{"compound": "tetragonal LaAu₄In₃", "space_group": "P4/mmm", "method": "HSE06", "remark": "without LO-TO splitting", "maximum zone-center phonon frequency (no LO-TO splitting) [1/cm]": 180}
{"compound": "orthorhombic TiV₂TaSi₄", "space_group": "Pmm2", "method": "PET-OMAD-S (machine-learned potential)", "remark": "doubtful: it relaxed to a cell whose proportions differ from the given one's by over 8%; without LO-TO splitting", "maximum zone-center phonon frequency (no LO-TO splitting) [1/cm]": 436}
{"compound": "monoclinic pentacopper silicide", "space_group": "C2/m", "method": "PET-MAD-S 1.6 (machine-learned potential)", "remark": "without LO-TO splitting", "maximum zone-center phonon frequency (no LO-TO splitting) [1/cm]": 287}
{"compound": "Nb4VCo5", "space_group": "P4/mmm", "method": "SevenNet-l3i5 (machine-learned potential)", "remark": "without LO-TO splitting", "maximum zone-center phonon frequency (no LO-TO splitting) [1/cm]": 215}